Simulation summary

Within transition-state theory on r²SCAN+rVV10 (no better than guessing on published processes), the initial uptake of Mo(CO)6 with no inhibitor on bare NiSi(010), in the setting Pnma, whose b is the shortest axis versus amorphous SiO2 with 4.1 OH per nm² (precursor pressure of 10 Pa) (remark: this method missed its lab check on sticking probabilities; first steps on ideal surfaces, not a film's selectivity; one patch of a glass that a learned potential made; the slab has a lower form; this approach missed its lab check on selectivity) is found to have a log10 of the uptake rate ratio, NiSi(010) versus SiO2, 250 °C of 6.4 and a log10 of the uptake rate ratio, NiSi(010) versus SiO2, 350 °C of 5.3.